Simulation summary

Q: What does PBE+D3 give for rutile ZnF2 (ε_[001] = +1.5%, uniaxial)?
A: The strain energy per atom is 0.885 meV atom⁻¹ and the uniaxial stress (tension positive) is 1.623 GPa.

Q: What does PET-OMat-S (machine-learned potential) give for hexagonal LiO (P63/mmc, no. 194) ((0001) plane strained biaxially by +1.5%)?
A: The strain energy per atom is 2.482 meV atom⁻¹ and the avg. in-plane stress (+ = tension) is 3.116 GPa.